{"compound": "trigonal At1 Cl3 Mn2", "space_group": "P-3m1, no. 164", "method": "r²SCAN+U+rVV10", "magnetic moment [μB/atom]": 0.00}
{"compound": "elpasolite-type K2LiFeF6", "space_group": "Fm-3m, no. 225", "method": "r²SCAN+U", "magnetic moment [μB/atom]": 0.00}
{"compound": "orthorhombic intermetallic V3Ag", "space_group": "Cmmm, no. 65", "method": "DFT-r2SCAN", "resistivity times mean free path along worst axis [×10⁻¹⁶ Ω m²]": 19.0}
{"compound": "monoclinic intermetallic CaPdZn", "space_group": "C2/m, no. 12", "method": "DFT-r2SCAN", "absorption of a small sphere in water (400 to 700 nm) [μm²/μm³]": 27, "absorption of a small sphere in water (700 to 1350 nm) [μm²/μm³]": 5.8}
{"compound": "rhombohedral CaTiF6 (calcium titanium fluoride)", "space_group": "R-3, no. 148", "method": "DFT-HSE06", "computed band gap [eV]": 7.19}
{"compound": "LiWSbO6", "space_group": "Pbcn", "method": "DFT-r2SCAN", "field gradient Vzz (Li) [×10²¹ V/m²]": -0.024, "field gradient's asymmetry (Li)": 0.83, "quadrupole coupling size (Li) [MHz]": 0.023, "highest NQR line (Li) [MHz]": 0.013, "field gradient Vzz (W) [×10²¹ V/m²]": 25.2, "field gradient's asymmetry (W)": 0.58}
{"compound": "monoclinic C2 La1 O6 Rb1", "space_group": "C2/c, no. 15", "method": "DFT-r2SCAN", "electrons per atom (filled shells, Rb 4p)": 6.0, "band centre from the valence band top (filled shells, Rb 4p) [eV]": -8.72, "electrons per atom (filled shells, La 5d)": 1.1, "band centre from the valence band top (filled shells, La 5d) [eV]": -3.83, "electrons per atom (filled shells, La 4f)": 0.2, "band centre from the valence band top (filled shells, La 4f) [eV]": -2.26}
{"compound": "cubic At6 Cs2 Li1 Sc1", "space_group": "Fm-3m, no. 225", "method": "r²SCAN+rVV10", "distance to the next valence band [eV]": 0.00}